Computed values

one In atom filling a single Ni vacancy 1.4 Å beneath the Al-terminated (100) facet of NiAl, In moves off-site on relaxation; rev-vdW-DF2 (remark: metastable, as the impurity lies over 1 eV lower away from the site); signed vertical distance of In above the clean slab's top atoms: -0.37 angstrom; off-centre displacement of the indium atom: 0.99 angstrom; minimum In–Al interatomic distance: 2.70 angstrom; minimum In–Ni interatomic distance: 2.94 angstrom; QTAIM charge of In: -0.60 e; largest shift in a host atom's position: 0.70 angstrom